{"compound": "barium zinc germanide BaZnGe", "space_group": "P63/mmc", "system": "(11-20)-oriented surface, slab thickness = 8.8 Å", "method": "PBEsol+D3(BJ)", "E_vac − E_CBM [eV]": 2.9}
{"compound": "CaTiF6", "space_group": "Fm-3m", "system": "(001) surface, 16.5 Å film", "method": "hybrid DFT (HSE06)", "E_vac − E_CBM [eV]": 4.1}
{"compound": "ScCuSnSe2Te(110) surface", "space_group": "Cmcm", "system": "slab thickness = 11.3 Å", "method": "DFT-PBEsol", "E_vac − E_CBM [eV]": 4.5}
{"compound": "scandium lead bismuth oxide ScPb2BiO6", "space_group": "P21/c", "system": "(010)-oriented surface, slab thickness = 11.7 Å", "method": "hybrid DFT (HSE06)", "E_vac − E_CBM [eV]": 4.1}
{"compound": "Pt3Se4Te2", "space_group": "Cm", "system": "free-standing 2D crystal, thickness 1 layer", "method": "vdW-DF3-opt2", "remark": "doubtful", "E_vac − E_CBM [eV]": 4.2}
{"compound": "Al6P5Sb(100) surface", "space_group": "C2", "system": "slab thickness = 5.9 Å", "method": "PBEsol+D3(BJ)", "E_vac − E_CBM [eV]": 5.1}
{"compound": "potassium scandium selenide KScSe2", "space_group": "R-3m", "system": "(11-20)-oriented surface, slab thickness = 9.9 Å", "method": "r²SCAN+rVV10", "E_vac − E_CBM [eV]": 3.0}
{"compound": "strontium hexafluorogermanate(110) surface", "space_group": "Fm-3m", "system": "slab thickness = 14.9 Å", "method": "DFT (r2SCAN)", "E_vac − E_CBM [eV]": 2.5}
{"compound": "sodium zirconium chloride", "space_group": "R-3", "system": "free-standing 2D crystal, thickness 1 layer", "method": "HSE06+D3(BJ)", "E_vac − E_CBM [eV]": 3.9}
{"compound": "InGa3PAs3", "space_group": "P1", "system": "(010) surface, 6.0 Å film", "method": "r²SCAN+D3(BJ)-ATM", "E_vac − E_CBM [eV]": 4.7}
{"compound": "barium calcium germanide BaCaGe", "space_group": "Pnma", "system": "(100)-oriented surface, slab thickness = 4.2 Å", "method": "WC", "E_vac − E_CBM [eV]": 0.7}
{"compound": "Cs2LiSb", "space_group": "Cmcm", "system": "(010) surface, 21.8 Å film", "method": "SG4", "E_vac − E_CBM [eV]": 2.0}
{"compound": "ScTaCo2Bi2 intermetallic", "space_group": "Pmn21", "system": "(100)-oriented surface, slab thickness = 6.4 Å", "method": "r²SCAN+rVV10", "E_vac − E_CBM [eV]": 4.1}
{"compound": "rubidium gold oxide Rb4Au2O", "space_group": "C2/m", "system": "(010)-oriented surface, slab thickness = 10.8 Å", "method": "mBEEF", "E_vac − E_CBM [eV]": 1.9}
{"compound": "indium tin iodide InSnI3", "space_group": "C2/m", "system": "(110)-oriented surface, slab thickness = 8.6 Å", "method": "DFT (r2SCAN)", "E_vac − E_CBM [eV]": 3.4}
{"compound": "AlCl3", "system": "Zn substituting for Al in a sheet, 1 in 8", "method": "hybrid DFT (HSE06)", "E_vac − E_CBM [eV]": 8.3}
{"compound": "β-strontium cyanamide(11-20) surface", "system": "slab thickness = 3.9 Å", "method": "r²SCAN+rVV10", "E_vac − E_CBM [eV]": 1.5}
{"compound": "Pb2CdO2I2", "system": "free-standing 2D crystal", "method": "DFT (LDA)", "E_vac − E_CBM [eV]": 3.5}
{"compound": "MgCdSSe(010) surface", "space_group": "Pmc21", "system": "slab thickness = 7.2 Å", "method": "r²SCAN+D4", "E_vac − E_CBM [eV]": 3.9}
{"compound": "Ba2CN2I2(010) surface", "space_group": "C2/m", "system": "slab thickness = 4.7 Å", "method": "DFT (r2SCAN)", "E_vac − E_CBM [eV]": 1.6}
{"compound": "SrLaGaO4", "space_group": "I4mm", "system": "(100) surface, 5.8 Å film", "method": "DFT (r2SCAN)", "E_vac − E_CBM [eV]": 1.8}
{"compound": "In3Al2P4As(010) surface", "space_group": "Imm2", "system": "slab thickness = 6.1 Å", "method": "DFT-PBEsol", "E_vac − E_CBM [eV]": 4.9}
{"compound": "InClBr2", "space_group": "C2", "system": "free-standing 2D crystal, 2 monolayers", "method": "r²SCAN+D3(BJ)", "E_vac − E_CBM [eV]": 4.2}
{"compound": "Ga2Te5", "space_group": "C2/m", "system": "sheet, 2 layers", "method": "r²SCAN+D4", "E_vac − E_CBM [eV]": 4.2}